Computed values

Si₀.₅Ge₀.₅(100)-(2×1) with the dangling bond of every dimer atom saturated by one Cl, N atom (bonded to 2 C and Hf, and to Si of the surface) of intact adsorbed Hf(NMe2)4, coverage = 0.82/nm2 by HSE06 ΔSCF on r2SCAN+rVV10 geometries (remark: its lab check passed, but had no case like this; one random arrangement of the alloy; at best metastable, as a reacted form is lower) -> N 1s binding energy (referenced to the vacuum level of the adsorbate-free surface, calibrated to one measured line) 404.77 eV
amorphous As2Se3, one Ar atom, at one cell's lowest site, centred 3.25 Å from the nearest atom of the undisturbed glass, closest contact Ar to Se 3.57 Å, at rest by r2SCAN+rVV10 (remark: a learned potential made the glass) -> Bader charge on Ar -0.03 e, greatest distance moved by any atom of the glass 0.36 Å, E_strain (glass) 0.04 eV
shorted capacitor with O-ended IrO₂(100) electrodes on both sides of monoclinic (P21/c) HfO₂ (001), 8 cation planes thick, clamped to the polar phase's lattice, twofold axis a along the polar phase's long axis, rutile IrO2 strained to fit the film, abrupt single-domain model by PBEsol with a finer k-mesh on r2SCAN+rVV10 geometries (remark: not checked against measurements; the electrode is strained by up to 5.1%; an electrode reconstructed; the reference film became distorted at an interface) -> excess energy over the otherwise identical capacitor with a polar film -9 meV per formula unit
orthorhombic rhodium monosilicide (RhSi) [Pnma, no. 62], solute Os atoms, chemical potentials bounded by the elemental phases or spontaneous vacancy formation, competing compounds not considered by optB86b-vdW on r2SCAN geometries (remark: not checked against measurements) -> equilibrium activation energy for diffusion by the interstitial mechanism, relative to its most stable site (Rh-rich limit) 4.01 eV, equilibrium activation energy for diffusion by the interstitial mechanism, relative to its most stable site (Si-rich limit) 5.58 eV
WSi2 [I4/mmm], S trapped at a vacancy of W, S next to 5 Si by r2SCAN -> Bader charge on S -1.56 e, sulfur atomic volume V from Bader partitioning 17.0 Å³
an extra Sc atom in porous organosilicate glass (SiCOH) with two methyl groups to three Si, charge +2, Fermi level at mid-gap, mean over cells' lowest sites by DD-PBE0 on r2SCAN geometries (remark: not checked against measurements; the glass is a bond-switching model) -> solution energy relative to an isolated Sc atom -4.33 eV
O interstitial in amorphous In-Zn-O (In:Zn = 1:3), site hosting a peroxide (O–O) dimer at q = 0, O neighbours Zn at 1.98, 2.00 Å, partner O neighbours Zn at 1.99 Å and In at 2.14 Å, n-type limit with E_F at the CBM, O chemical potential from ½O₂ by DD-PBE0 (remark: a learned potential made the glass; not checked against measurements, and a related check on crystals missed; a single hole may be bound too weakly; one site in one model; includes a lasting rearrangement of the glass) -> formation energy of the defect in the -1 charge state 0.48 eV
O out-diffusion at the N-terminated ε-TaN(101̄1) surface, 4.8 O/nm² adlayer (4 per cell), initial state: weakest-bound atom at its most stable site up to 2.15 Å deep, final state: at its most stable surface site, others adsorbed throughout by BEEF-vdW on rescaled rev-vdW-DF2 geometries (remark: not checked against measurements; metastable, as a structure with another adatom moved lies lower; the saddle leads to a state with a displaced host atom; the saddle leads to a state with another adatom moved; not the effective barrier, as the route passes a lower minimum that would trap the atom) -> E_TS − E_IS without zero-point energy 1.37 eV
rutile SnO2 [P42/mnm], Os on Sn's site, charge +3, spin 1/2, about D2h symmetry, nucleus: O with 3 Sn at 2.05 to 2.08 Å, 3.61 Å from the atom with the most spin, mean of 4 alike by PBEsol on HSE06 geometries -> ¹⁷O hyperfine coupling (A_xx + A_yy + A_zz)/3 -0.84 MHz, A_dip(¹⁷O) (A∥ = A_iso + 2A_dip) -1.18 MHz, quadrupolar coupling constant χ of oxygen-17 6.54 MHz, local spin population from Voronoi analysis 0.006 electrons
4H-SiC (0001) bearing a single OH on each uppermost Si atom, ordered monolayer of the silanetriol C11H27NO3Si (O-H* + R-Si(OH)3 → O-Si(OH)2R* + H2O, R = 11-aminoundecyl) by BEEF-vdW on rev-vdW-DF2 geometries (remark: not checked against measurements; on the hexagonally stacked one of this polytype's two terraces; the silanes aren't cross-linked; a small difference, which magnifies errors) -> incremental reaction energy per added molecule (3.49 → 4.07 nm⁻², negative if exothermic) -0.9 eV, incremental reaction energy per added molecule (4.07 → 4.88 nm⁻², negative if exothermic) 3.4 eV
β-Si3N4(0001) with 6.0 NH2 and 6.0 NH per nm², etch step (*N)2(*NH)SiCl + HCl(g) → (*N)(*NH)SiCl2 + *NH (HCl breaking the Si-N back bond (to *N)), 1.50 nm² cell by r2SCAN+rVV10 (remark: not checked against measurements; a proton is already shared or passed in the adsorbed state) -> E_ads = E(surface + reactant) − E(surface) − E(reactant) -1.11 eV
α-cristobalite SiO₂(101) surface with 4.9 single silanol groups per nm², band of the bend of OH bonded to Hf (the higher in wavenumber of 2 such; one mode per cell) at the reacting site after the step O-Hf(NEtMe)(OH)2* + H2O → O-Hf(OH)3* + HNEtMe (earlier: Hf(NEtMe)4 binds at O-H and loses NEtMe as HNEtMe, then H2O replaces the grafted group's NEtMe with OH, releasing HNEtMe (twice)), simulation cell of 1.6 nm² by PBEsol (remark: not checked against measurements; the product may have lower forms; less sure, as it couples to atoms that were held) -> integrated IR absorption intensity per cell, polarised along the surface normal 13 km/mol
rhombohedral antimony tritelluride [R3̄m, no. 166], Br substitutional on Te, Wyckoff 3a site, 6-fold coordinated by Sb, mean neighbour distance 3.17 Å by HSE06 (remark: this method missed its lab check) -> max. stable charge state q 1 e, minimum stable charge state 0.00 e
tetragonal strontium titanium oxide [I4/mcm, no. 140], H interstitial neighboring an Al substitutional on Ti, charge +1, spin 1/2, about C1 symmetry, nucleus: Sr with 1 H at 2.44 Å and 11 O at 2.54 to 2.87 Å, 2.85 Å from the atom with the most spin by r2SCAN on HSE06 geometries (remark: some of the distortion may be the host's own) -> local spin population from Voronoi analysis -0.004 electrons
ordered Hf₀.₅Zr₀.₅O₂ [Pc, no. 7], Mn substitutional on Hf, polar orthorhombic phase, Hf and Zr in alternate (001) planes, charge +1, spin 2, about C1 symmetry, nucleus: O with 1 Mn at 1.88 Å, 1 Hf at 2.14 Å and 2 Zr at 2.15 to 2.33 Å, 1.88 Å from the atom with the most spin by HSE06 (remark: a state with opposed spins is lower; the ground state is unsure) -> principal component of A(¹⁷O) with the smallest absolute value -0.76 MHz, ¹⁷O HFC principal value A_ii (second largest in magnitude) -2.50 MHz, ¹⁷O HFC principal value A_ii (greatest in magnitude) 7.65 MHz, core-polarisation term of the isotropic ¹⁷O HFCC -1.60 MHz
a Si vacancy near the interface of Si4O5N2 on Si(001), 2.1 Å into the Si from interface 1, at a site bonded to 4 Si by HISS (remark: one site in one model; shallow levels aren't counted; a nearby site is lower; a lower state of another sort isn't counted; a broken-symmetry spin state) -> thermodynamically stable charge state with the Fermi level at the Si valence band maximum 1 e, charge state of lowest formation energy at the Si conduction band minimum -1 e
gaseous SiHMe(OEt)2, name: diethoxy(methyl)silane (DEMS) by binary-encounter-Bethe (BEB) theory on Hartree-Fock orbitals with an ωB97M-V threshold (remark: this method missed its lab check) -> peak total electron-impact ionisation cross-section 19.2 Å²
bare Pd(111), ordered monolayer of the thiol C6H6S (R-SH → RS* + ½ H2, R = phenyl), 5.09 molecules per nm², 2 per cell by optB88-vdW on rev-vdW-DF2 geometries (remark: not checked against measurements; r2SCAN+rVV10's magnetism here may be an artefact) -> monolayer formation energy per molecule from the uncoated substrate and the vapor (negative values favorable) -1.64 eV
SiH₃ adsorbed on the Si-terminated Mo₃Si(110) surface pre-covered by 5.9 O nm⁻², A = 1.35 nm² by optB88-vdW//rev-vdW-DF2 (remark: the same calculation in rev-vdW-DF2 missed its lab check on clean surfaces) -> formation energy w.r.t. SiH₄(g) + H₂(g) -0.89 eV, change in adsorption energy relative to the clean surface (positive = weaker binding) 0.10 eV
freestanding (0001)-oriented film of wurtzite ZnO (P63mc, 6 cation layers thick), 2×2 slab, positive and negative faces covered with OH⁻ and H⁺, respectively, at 1 per 36 Å² each by r2SCAN+rVV10 (remark: not checked against measurements) -> fraction of the bulk polar displacement present at the slab centre, along the bulk polar direction 77 %, in-plane polar displacement of cations relative to anions at the film centre (magnitude) 0.000 Å, surface-normal component of the polar displacement at mid-thickness (cations vs. anions, toward the positive face) 0.483 Å
Sb at the Σ7 (321)[1̄11] symmetric tilt grain boundary in bcc Mo, 1 solute atom per 0.93 nm² by r2SCAN (remark: not checked against measurements) -> FS segregation energy with the solute staying at the site exposed by cleavage, substitutional site in bulk Mo as zero (negative = bound) -2.43 eV
fluorinated β-Ga2O3(010), with 2.9 terminal F and 8.7 bridging F per nm², etch step HCl(g) → Cl (on 1 Ga) + H (on 1 O) (HCl splitting its H-Cl bond, starting over Ga and O), 1.37 nm² cell by transition-state theory on RPBE//r2SCAN+rVV10 (remark: not checked against measurements; the surface is metastable, as it has a lower form) -> decadic logarithm of the barrier-crossing frequency per vacant site in s⁻¹ from the gas at 1 Torr and 25 °C -6.2, decadic logarithm of the barrier-crossing frequency per vacant site in s⁻¹ from the gas at 1 Torr and 250 °C -2.6, decadic logarithm of the barrier-crossing frequency per vacant site in s⁻¹ from the gas at 1 Torr and 600 °C -0.5
orthorhombic hafnium dioxide (HfO₂) [Pca2₁, no. 29], O vacancy neighboring an Y substitutional on Hf, q = 0, S = 1/2, 3-fold coordinated O site with a mean Hf–O distance of 2.10 Å, approximate C1 symmetry by r2SCAN on HSE06 geometries (remark: the electron may be partly the host's own) -> sum of Hf atomic spin populations 0.44 electrons, sum of O atomic spin populations 0.36 electrons, sum of Y atomic spin populations 0.20 electrons
gaseous Ta(CH3CH(CH3)O)((CH3)3CN)(N(CH3)2)2 by ωB97X-D3(BJ) -> μ_tot 0.77 D